ordered Ga0.5Al0.5Sb (No. 115), interstitial C atom (C_i), an ordered alloy by HSE (remark: a lower state may be missing; a charge may not be stable; this method missed its lab check on levels) => zero-phonon line (ZPL) for hole capture at q = -1 0.83 eV, E_rel (h⁺ capture at q = -1) 0.64 eV